DFT results

Compound, Symmetry, Case, Functional, Remark, Lowest optical-branch frequency at the BZ center (negative for an imaginary mode) [1/cm]
Sc3Zr2TiCo6, Cmmm, +1.2% biaxial strain in the (001) plane, DFT (PBEsol), -, 98.81
Zr2RuZn, P4/mmm, -, PET-OMat-S (machine-learned potential), -, 112.1
PdSeO3 (palladium selenite), P2_1/m, -1.6% biaxial strain in the (001) plane, r²SCAN+rVV10, -, 98.84
Pb4Mg2S3Se3, C2/m, on the lattice of Pb4Cd2S3Se3, MACE-MPA-0 (machine-learned potential), -, -108.9
CoIr3Sb4Te4, R3, -1.2% biaxial strain in the (0001) plane, DFT (PBEsol), -, 88.74
CuI (copper(I) iodide), C2/m, -, optB88-vdW, -, -60.69
Lu2CCl2, R-3m, -, HSE06+D3(BJ), -, 94.61
MgHgO2, R-3m, -, PET-OMAD-S (machine-learned potential), -, 121.2
AgCuCdSiTe4, I-4, +1% biaxial strain in the (110) plane, DFT (r2SCAN), -, 35.57
CuGaW2O6, R3, +0.8% biaxial strain in the (0001) plane, DFT (r2SCAN), -, -248.6
EuCa2Zn2, Cmmm, -, DFT (PBEsol), -, 64.32
W2SO5, P4mm, +0.5% biaxial strain in the (110) plane, DFT (r2SCAN), doubtful: two programs disagree under PBEsol, -68.27